DFT results

Compound & Symmetry & Theory & Remark & Energy of mixing from TiAlBr6 and TiAlCl6 in the R-3 structure [meV/atom] \\
\hline
triclinic TiAlBrCl$_5$ & P1 & MACE-MPA-0 (machine-learned potential) & doubtful: the cells may differ in a second way, such as a distortion that only some of them made, so their differences needn't come from the stated change & 5.893 \\
triclinic TiAlBr$_2$Cl$_4$ & P$\bar{1}$ & r2SCAN-L & doubtful: it includes the strain energy of another functional's geometry & -0.523 \\